Calculated properties

non-crystalline Ga2O3, Ga atom (bonded to 4 O; 3.39 Å from the defect) at an O vacancy holding two H (charge 0; as two H on metals; the missing O was bonded to 3 Ga; nearest metals Ga at 1.6 Å, Ga at 1.8 Å, Ga at 2.7 Å, Ga at 2.8 Å and Ga at 3.4 Å) / r2SCAN meta-GGA (remark: such values missed their lab check; a learned potential made the glass) / gallium-71 quadrupolar coupling C_Q: 35.0 MHz / EFG tensor asymmetry: 0.33
amorphous GaZnO_x (Ga/Zn = 5/1), Ga atom (bonded to 4 O at 1.79 to 1.89 Å) (the lower in coupling of 2 such), non-defective cell, melt-quench realization 2 / LAK on r2SCAN geometries (remark: such values missed their lab check; a learned potential made the glass) / gallium-71 quadrupolar coupling C_Q: 10.9 MHz
a-InGaZnO4 (low density, 5.53 g/cc), Ga atom (bonded to 5 O; 3.85 Å from the defect) at interstitial H (charge +1; as a hydroxyl; nearest metals Ga at 2.4 Å, In at 2.7 Å, Ga at 2.8 Å, Zn at 2.9 Å and In at 3.5 Å) / r2SCAN meta-GGA (remark: such values missed their lab check; a learned potential made the glass) / gallium-71 quadrupolar coupling C_Q: 8.9 MHz / EFG tensor asymmetry: 0.88
amorphous In-Ga-Zn-O (In:Ga:Zn = 1:3:2), Ga atom (with a share of the trapped electrons; neighbours O at 1.88, 1.91 and 1.91 Å; nearest metal In at 2.60 Å; 4.47 Å from the defect) at interstitial H (charge -1; as a hydroxyl; nearest metals Zn at 2.4 Å, In at 2.7 Å, Ga at 2.7 Å, Zn at 2.7 Å and In at 2.8 Å) / r2SCAN meta-GGA (remark: such values missed their lab check; a learned potential made the glass; metals trap two of the electrons, and in HSE06 such forms are almost never as stable as charge +1; includes a lasting rearrangement of the glass) / gallium-71 quadrupolar coupling C_Q: -12.6 MHz / EFG tensor asymmetry: 0.61